beta-divanadium pentoxide in P2₁/m; rev-vdW-DF2; electron effective mass: 1.03 electron masses
BaSn₂O₃ in C2/c; r²SCAN (remark: doubtful); electron effective mass: 0.59 electron masses
SrLaNSe in Pca2₁; r²SCAN; electron effective mass: 0.73 electron masses
Cs5HBr4 in I4/mmm; r²SCAN; electron effective mass: 0.53 electron masses
Hg₈N₄ICl₃ in P3̄m1; GGA-PBEsol; electron effective mass: 0.31 electron masses
SnTeS₄ in Pmn2₁, ultrathin sheet, 4 layers; DFT-LDA (remark: doubtful); electron effective mass: 0.47 electron masses
AuBS₂ in P2₁; GGA-PBEsol (remark: doubtful); electron effective mass: 0.69 electron masses
In₂GeTe₆ in C2/c; HSE; electron effective mass: 0.42 electron masses
Sr₂OPo in P4/nmm; r²SCAN+D3(BJ); electron effective mass: 0.34 electron masses
BaTaSbO6 in P312; r²SCAN; electron effective mass: 0.60 electron masses
Cs₂Ga₂P₂O in C2/m; r²SCAN; electron effective mass: 0.33 electron masses
Na2LaYTe3S in Pm; GGA-PBEsol; electron effective mass: 0.47 electron masses
ZnGePAs in Cc; OFR2; electron effective mass: 0.07 electron masses
BeCdSe2 in I-42d; SCAN; electron effective mass: 0.18 electron masses
Ir2BiSbSe2 in P21; rSCAN; electron effective mass: 0.28 electron masses
Tl₂LiAgIBrCl₂ in Pmm2; GGA-PBEsol; electron effective mass: 0.75 electron masses
Mg₈SiGe₃ in Pm3̄m; r²SCAN; electron effective mass: 0.24 electron masses
In₂Al₃P₂As₃ in C2; vdW-DF; electron effective mass: 0.12 electron masses
Hg₃Zn₂Te₅ in R3m; HISS; electron effective mass: 0.06 electron masses
In₂Sn₂O₇ in C2/m; r²SCAN; electron effective mass: 0.23 electron masses
Ba₂SnTeS₆ in Pmn2₁; PBEsol+SOC; electron effective mass: 0.68 electron masses
Mg2CdHgTe4 in P3m1; HSE; electron effective mass: 0.11 electron masses
Pb₂Sn₂Se₂STe in Amm2; DFT-LDA (remark: doubtful: the gap is so narrow that the bands may be inverted); electron effective mass: 0.25 electron masses
Ge₃S₂I₂ in C2/m, ultrathin sheet, 1 layer; HISS+SOC; electron effective mass: 0.17 electron masses
CsLiHgSe₂ in I4̄m2; HSE; electron effective mass: 0.19 electron masses
Cu4CoSn2S7 in C2; r²SCAN (remark: not the ground state; doubtful: the gap is so narrow that the bands may be inverted); electron effective mass: 0.07 electron masses
BiSBr in P21/m, sheet, 5 layers; HISS; electron effective mass: 0.28 electron masses
MgCd3Zn2S6 in Cm; r²SCAN; electron effective mass: 0.19 electron masses
ZrPtSSe₃ in Pm, ultrathin sheet, 1 layer; r²SCAN+D3(BJ); electron effective mass: 0.41 electron masses
Sn₂Ge₃SeTe₄ in R3m; r²SCAN; electron effective mass: 0.25 electron masses
SbSeO in C2; rVV10; electron effective mass: 0.41 electron masses
Cu₂CaSiTe₄ in Fmm2; GAM; electron effective mass: 0.64 electron masses